According to rev-vdW-DF2, the reaction Rh(CH2CHCHCH2)(Cp)* + O* → Rh(Cp)* + CH2CHCH(CH2)O* on Rh(100) (remark: the saddle is only one stage's, and another may be higher; a lower path, on which other bonds change too, may exist; DFT didn't follow the whole path) has a breaking Rh-C bond distance at the TS of 3.89 angstrom, a forming C-O bond distance at the TS of 1.45 angstrom, a rigid-slab imaginary frequency at the first-order saddle point, given as a positive number of 63 cm⁻¹, a net Bader charge of the adsorbate at the transition state of -0.79 e and a ZPE correction to the forward barrier of 0.07 eV.